Q: What does DFT-r2SCAN give for LaPdAl₄ [Pmma, no. 51]?
A: The lanthanum 5d density of states at the Fermi energy per eV per lanthanum atom is 1.02, the lanthanum 4f density of states at the Fermi energy per eV per lanthanum atom is 0.10, the palladium 4d density of states at the Fermi energy per eV per palladium atom is 0.20 and the aluminum 3p density of states at the Fermi energy per eV per aluminum atom is 0.23.

Task: estimate the r2SCAN+rVV10 result for Sr₂CaAg₃Bi₄ [P-4m2, no. 115].
Answer: strontium 4d density of states at the Fermi energy per eV per strontium atom 0.095, calcium 3d density of states at the Fermi energy per eV per calcium atom 0.040, silver 4d density of states at the Fermi energy per eV per silver atom 0.026, bismuth 6s density of states at the Fermi energy per eV per bismuth atom 0.025 and bismuth 6p density of states at the Fermi energy per eV per bismuth atom 0.20

Q: What does DFT-r2SCAN give for Zr₅CAs₃ [P6₃/mcm, no. 193]?
A: The zirconium 4d density of states at the Fermi energy per eV per zirconium atom is 0.80, the carbon 2p density of states at the Fermi energy per eV per carbon atom is 0.18, the arsenic 4s density of states at the Fermi energy per eV per arsenic atom is 0.023 and the arsenic 4p density of states at the Fermi energy per eV per arsenic atom is 0.13.

Task: estimate the DFT-r2SCAN result for MgTi₃Zn₄ [Pmmm, no. 47].
Answer: titanium 3d density of states at the Fermi energy per eV per titanium atom 0.81 and zinc 3d density of states at the Fermi energy per eV per zinc atom 0.010

Task: estimate the DFT-r2SCAN result for Sc₃NiRh₂ [P4/mmm, no. 123].
Answer: scandium 3d density of states at the Fermi energy per eV per scandium atom 0.33, nickel 3d density of states at the Fermi energy per eV per nickel atom 0.52 and rhodium 4d density of states at the Fermi energy per eV per rhodium atom 0.29

Q: What does DFT-r2SCAN give for Ga3Ge [P63/mmc]?
A: The gallium 4s density of states at the Fermi energy per eV per gallium atom is 0.12, the gallium 4p density of states at the Fermi energy per eV per gallium atom is 0.22, the germanium 4s density of states at the Fermi energy per eV per germanium atom is 0.056 and the germanium 4p density of states at the Fermi energy per eV per germanium atom is 0.47.

Task: estimate the DFT-r2SCAN result for Ba₁₃Ca₃ [Amm2, no. 38].
Answer: barium 5d density of states at the Fermi energy per eV per barium atom 0.44 and calcium 3d density of states at the Fermi energy per eV per calcium atom 0.22

Q: What does DFT-r2SCAN give for Ca2MgZn3Sn4 [P-4m2]?
A: The calcium 3d density of states at the Fermi energy per eV per calcium atom is 0.17, the zinc 3d density of states at the Fermi energy per eV per zinc atom is 0.008, the tin 5s density of states at the Fermi energy per eV per tin atom is 0.041 and the tin 5p density of states at the Fermi energy per eV per tin atom is 0.29.